Simulation summary

1. monoclinic HfO2 (P21/c), Sn on Hf's site next to Ti on Hf's site, charge +1, spin 1/2, about C1 symmetry, nucleus: Ti with 7 O at 1.89 to 2.24 Å, part of the defect, 2.06 Å from the atom with the most spin: HSE06 (remark: transition-metal guests' couplings missed their lab check; much of the isotropic part may be the PAW potential's error; the orbital term is left out, and may be large) isotropic ⁴⁷Ti hyperfine coupling a 3.36 MHz
2. Si0.5Ge0.5(100), with OH on each dimer's Si and H on its Ge, on alternate sides of the row, reaction O-H* + TiCl4 → O-TiCl3* + HCl (first ligand exchange), 1.22 nm² cell: transition-state theory on r²SCAN+rVV10 (remark: this method missed its lab check on barriers; one random arrangement of the alloy) log10 of the rate of crossing the barrier in s⁻¹ (from the gas at 1 Torr, per free site, 300 °C) 4.2, log10 of the rate of crossing the barrier in s⁻¹ (from the gas at 1 Torr, per free site, 400 °C) 3.8, log10 of the rate constant of crossing the barrier in s⁻¹ (from the adsorbed state, 100 °C) 7.1, log10 of the rate constant of crossing the barrier in s⁻¹ (from the adsorbed state, 200 °C) 8.4, log10 of the rate constant of crossing the barrier in s⁻¹ (from the adsorbed state, 300 °C) 9.2, log10 of the rate constant of crossing the barrier in s⁻¹ (from the adsorbed state, 400 °C) 9.8
3. wurtzite AlN (P63mc), interstitial Al, net spin 0 μB at charge +1 and 1 μB at charge 0: HSE06 + one-dimensional multiphonon theory (remark: other routes probably dominate; such values missed their lab check badly, and real capture can be far faster) direct multiphonon capture cross-section at 300 K (electron capture at charge +1) 7.6e-16 cm², direct multiphonon capture cross-section at 150 K (electron capture at charge +1) 1.4e-15 cm², direct multiphonon capture cross-section at 450 K (electron capture at charge +1) 5.5e-16 cm², direct multiphonon capture coefficient at 300 K (electron capture at charge +1) 1.6e-08 cm³/s, activation energy of the capture cross-section near 300 K (electron capture at charge +1) -0.02 eV
4. arsenic vacancy near the interface between HfO2 and Ga-terminated GaAs(001), interface 1 (HfO2 on the upper cation-terminated (001) face of GaAs), 4.7 Å into GaAs, bonded to 4 Ga: TASK (remark: one site in one model; not converged with the cell's size; the same calculation in HSE06 missed its lab check) transition level above valence band of GaAs (+1/-1) 0.62 eV